Simulation summary

We ran r²SCAN+rVV10//rev-vdW-DF2 on the dissociation of adsorbed Mo((CH₃)₃CN)2Cl₂ into Mo((CH₃)₃CN)2Cl* plus Cl* on molybdenum ((110) facet) preloaded with 24.0 B per square nanometre (surface cell area 1.75 nm²) (remark: the same calculation in rev-vdW-DF2 missed its lab check on clean surfaces' barriers; an adsorbed state may be short-lived; the barrier may be far too high, as the path may not begin at the reactant's lowest pose; the search may have missed a lower arrangement of the layer; no saddle was found on the path) and found that its energy barrier of the proposed pathway from the adsorbed reactant is 1.09 eV. When the band of the Al-O stretch of OH bonded to two Al and Hf (the higher in wavenumber of 2 such; one mode per cell) at the reacting site after the step O-H* + O-HfCl3* → (O)2HfCl2* + HCl (earlier: HfCl4 binds at O-H and loses Cl as HCl) on (0001)-oriented α-Al₂O₃ with a hydroxylated surface (15.3 bridging OH sites/nm²) (cell area 1.4 nm²) is calculated with PBEsol (remark: not checked against measurements; the product may have lower forms; less sure, as it couples to atoms that were held), the infrared intensity per cell for polarization perpendicular to the surface is 8.3 km/mol. When a surface Si atom (bonded to 4 Ni and Si, and to Cl of the adsorbate; level with the adsorbate-free surface's top heavy atom) beside intact adsorbed AlMeCl2 on pristine (010) facet of Pnma NiSi (smallest lattice constant b) (at a coverage of 0.89/nm²) is calculated with RPBE ΔSCF on r²SCAN+rVV10 geometries (remark: its lab check passed, but had no case like this; the thin slab distorts; the surface is metastable, as it has a lower form; at best metastable, as a reacted form is lower), the Si 2p3/2 core-level binding energy relative to EF (calibrated against one experimental peak) is 100.00 eV and the silicon 2p3/2 core-electron binding energy shift (ΔCEBE) from the same level in the substrate is 0.32 eV. We ran HISS on Zn-site Ir in zinc oxide (M_tot = 0 μ_B at q = +3, M_tot = 1 μ_B at q = +2) (remark: this method missed its lab check) and found that its (+3/+2) level relative to the valence band maximum is 1.01 eV and its (+3/+2) level's depth below the conduction band minimum is 2.45 eV. When the reaction Al(N(CH3)2)(CH3)* → Al(N(CH3)2)* + CH3* on Al-terminated D023-ZrAl3(110) is calculated with harmonic transition-state theory on optB88-vdW//rev-vdW-DF2 (remark: the same calculation in rev-vdW-DF2 missed its lab check on barriers), the log10 of the forward rate constant in s⁻¹ at 200 °C is 3.9, the log10 of the forward rate constant in s⁻¹ at 300 °C is 5.4, the log10 of the forward rate constant in s⁻¹ at 400 °C is 6.4 and the log10 of the reverse rate constant in s⁻¹ at 300 °C, per site at unit coverages is 11.2. When a Ga atom (neighbours O at 1.86, 1.91, 1.96 and 1.97 Å; H at 1.79 Å; nearest metal Zn at 2.88 Å; 1.7 Å from the defect) at an O vacancy holding two H (charge +2; as one H on metal and a hydroxyl; the missing O was bonded to 1 In, 2 Ga and 1 Zn; nearest metals Ga at 1.7 Å, Zn at 2.0 Å, In at 2.2 Å, Ga at 2.9 Å and In at 3.8 Å) in amorphous indium gallium zinc oxide with an atomic ratio of In:Ga:Zn = 2:1:1 is calculated with r²SCAN (remark: such values missed their lab check; a learned potential made the glass), the C_Q (e²qQ/h) of ⁷¹Ga is 28.1 MHz and the electric field gradient asymmetry parameter is 0.06. We ran RPBE//r²SCAN+rVV10 on hexagonal La₂O₃(0001), initially bare, with 7.5 O per nm² each replaced by 2 F (1.20 nm² surface cell) (remark: a rebuilt layer, which a real surface needn't reach) and found that its shift of the vacuum level from the unmodified surface, relative to the potential deep in the slab is -0.11 eV. We ran HSE06 on a vacancy on the Si sublattice complexed with Si-site As in 4H-silicon carbide (hk configuration on the Si sublattice, M = 3 μB (q = 0) and 2 μB (q = -1), metastable geometry in the -1 charge state) (remark: the same atoms are lower as another defect; the spin is unsure; such values missed their lab check) and found that its emission bandwidth at 0 K for electron capture by a center of charge 0 is 0.31 eV and its emission FWHM at 0 K for hole capture in charge state -1 is 0.36 eV. When C-site Ag in titanium silicon carbide [P6₃/mmc] is calculated with r²SCAN (remark: not checked against measurements), the heat of solution of silver (references: bulk Ag, diamond-phase carbon) is 6.62 eV. We ran ωB97M-V/SMD//B3LYP-D4 with 12 explicit outer waters on [Ni(NH₃)₄(H₂O)₂]³⁺ dissolved in water (octahedral structure, 2S + 1 = 2) and found that its net intrinsic atomic orbital charge of the outer-sphere water molecules is 0.51 e. When the gas-phase conversion of GeH₄ to GeH₃OCH(CH₃)₂ via protonolysis by CH₃CH(CH₃)OH with release of H₂ is calculated with ωB97M-V//ωB97X-D3(BJ), the Eckart tunneling coefficient of the highest-lying transition state at 100 °C is 4.5, the Eckart tunneling coefficient of the highest-lying transition state at 200 °C is 2.3, the Eckart tunneling coefficient of the highest-lying transition state at 300 °C is 1.7 and the Eckart tunneling coefficient of the highest-lying transition state at 400 °C is 1.5. When Cu(100) slab, initially bare, with F surface coverage of 11.8 atoms per square nanometre (1.01 nm² surface cell) is calculated with r²SCAN+rVV10 (remark: a rebuilt layer, which a real surface needn't reach), the mean Bader charge before modification of surface Cu bonded to 3 F of the added atoms is -0.02 e, the q_Cu from Bader analysis, averaged over surface Cu with 3 bonded added F, after modification is 0.47 e, the initial mean bond distance to back-bonded Cu neighbours, intact bonds, for surface Cu that takes up 3 added F is 2.499 Å and the average backbond length to Cu after the modification for surface Cu bound to 3 of the added F (intact backbonds only) is 2.527 Å.